DFT (r2SCAN) gives Al₂Pt₂Rh (No. 12) a D(E) averaged from about 0.4 eV below to about 0.4 eV above EF of 0.219 states/eV per atom.
DFT (PBEsol) gives Ta3GeAs5 (C2) an E_form of -0.2 eV atom⁻¹.
B3LYP predicts that AlBP₂ (No. 115) ((001) plane strained biaxially by +1%) has a calculated energy band gap of 2.2 eV.
DFT (r2SCAN) predicts that rock salt magnesium telluride (1 GPa) has a lattice thermal conductivity (κxx + κyy + κzz)/3 at 300 K of 6.168 W m-1 K-1 and a lattice thermal conductivity (κxx + κyy + κzz)/3 at 300 K with one isotope per element of 6.290 W m-1 K-1.
DFT (PBEsol) gives BiLaK₂S₄ (No. 10) a B0 of 41 GPa.
DFT (PBEsol) predicts that ZnAg₂GeS₂Se₂ (No. 42) has an average volume per atom of 22 Å^3/atom.
DFT (LDA) gives CsKCa2Sb2 (P4mm) an average volume per atom of 38 Å^3/atom.
DFT (r2SCAN) predicts that Co₃Mg₂As (No. 166) has a net spin moment of 0.4 Bohr magnetons per atom.